{"formula": "Mn3Pt", "sg": "P6_3/mmc, hexagonal", "xc": "r²SCAN", "net magnetic moment [μB per atom]": 0.92}
{"formula": "Al2PbAs2S", "sg": "R3m, rhombohedral", "xc": "r²SCAN", "net magnetic moment [μB per atom]": 0.00}
{"formula": "KCo2O3", "sg": "P2_1, monoclinic", "xc": "r2SCAN+U+rVV10", "net magnetic moment [μB per atom]": 0.00}
{"formula": "NaEuW2O6", "sg": "Imm2, orthorhombic", "xc": "r²SCAN", "net magnetic moment [μB per atom]": 0.68}
{"formula": "RbCrTe2", "sg": "P-3m1, trigonal", "xc": "r2SCAN+rVV10", "remark": "the magnetic order is undecided", "net magnetic moment [μB per atom]": 0.00}
{"formula": "Y2BiS3Cl3", "sg": "Pmmn, orthorhombic", "xc": "r2SCAN+D4", "net magnetic moment [μB per atom]": 0.00}
{"formula": "TlBa2TeO6", "sg": "R-3, rhombohedral", "xc": "r²SCAN", "net magnetic moment [μB per atom]": 0.00}
{"formula": "Cs2RuAsH6", "sg": "Imm2, orthorhombic", "xc": "r²SCAN", "net magnetic moment [μB per atom]": 0.00}
{"formula": "Ba2AsBr", "sg": "R-3m, rhombohedral", "xc": "r2SCAN+rVV10", "net magnetic moment [μB per atom]": 0.00}
{"formula": "Bi2Be2O5", "sg": "C2/c, monoclinic", "xc": "HSE", "net magnetic moment [μB per atom]": 0.00}
{"formula": "Cs2Hg3Te4", "sg": "Ibam, orthorhombic", "xc": "r2SCAN+rVV10", "net magnetic moment [μB per atom]": 0.00}
{"formula": "KTaI6", "sg": "F-43m, cubic", "xc": "r²SCAN", "net magnetic moment [μB per atom]": 0.00}
{"formula": "CrVTeBr3", "sg": "Pmc21", "xc": "r2SCAN+U+rVV10", "net magnetic moment [μB per atom]": 1.00}
{"formula": "cubic Laves phase HfFe2", "observed": "saturation moment per atom 0.973 μB (MgCu2 type)", "xc": "r²SCAN", "net magnetic moment [μB per atom]": 1.23}
{"formula": "SrMn2O4", "sg": "Ama2, orthorhombic", "xc": "r2SCAN+U", "net magnetic moment [μB per atom]": 0.00}
{"formula": "CsPbScSe3", "sg": "Cmcm, orthorhombic", "xc": "r2SCAN+rVV10", "net magnetic moment [μB per atom]": 0.00}
{"formula": "LaRh2Sn2", "sg": "P4/nmm", "xc": "GGA-PBE", "net magnetic moment [μB per atom]": 0.00}
{"formula": "Cs2BaBr4", "sg": "Pbam, orthorhombic", "xc": "r2SCAN+rVV10", "net magnetic moment [μB per atom]": 0.00}
{"formula": "Mn2Fe2PdZn", "sg": "P4/nmm, tetragonal", "xc": "r²SCAN", "net magnetic moment [μB per atom]": 0.00}
{"formula": "KTiF5", "sg": "Imma, orthorhombic", "xc": "r²SCAN", "net magnetic moment [μB per atom]": 0.00}
{"formula": "Lu2Cu2In", "sg": "P4/mbm", "xc": "r²SCAN", "net magnetic moment [μB per atom]": 0.00}
{"formula": "TlHgSbTe3", "sg": "Cc, monoclinic", "xc": "r2SCAN+rVV10", "net magnetic moment [μB per atom]": 0.00}
{"formula": "ThRhSn", "sg": "F-43m", "xc": "r²SCAN", "net magnetic moment [μB per atom]": 0.22}
{"formula": "Ca2MnSnO6", "sg": "P21/c", "xc": "r2SCAN+U", "net magnetic moment [μB per atom]": 0.30}
{"formula": "BaPrNiO4", "sg": "Amm2, orthorhombic", "xc": "r²SCAN", "remark": "4f moments left out", "net magnetic moment [μB per atom]": 0.00}
{"formula": "LaLuAl4", "sg": "F-43m, cubic", "xc": "r²SCAN", "net magnetic moment [μB per atom]": 0.00}
{"formula": "ReAsBr", "sg": "F-43m, cubic", "xc": "r²SCAN", "net magnetic moment [μB per atom]": 0.00}
{"formula": "ReCo", "sg": "Pmma, orthorhombic", "xc": "GGA-PBE", "net magnetic moment [μB per atom]": 0.00}
{"formula": "SnSb2O6", "sg": "P-31m, trigonal", "xc": "HSE", "net magnetic moment [μB per atom]": 0.00}
{"formula": "Y6PtAs2", "sg": "P-62m, hexagonal", "xc": "r²SCAN", "net magnetic moment [μB per atom]": 0.50}
{"formula": "InS", "sg": "Pnnm, orthorhombic", "xc": "r²SCAN", "net magnetic moment [μB per atom]": 0.00}
{"formula": "BaPd(BO3)2", "sg": "R-3", "xc": "r²SCAN", "net magnetic moment [μB per atom]": 0.00}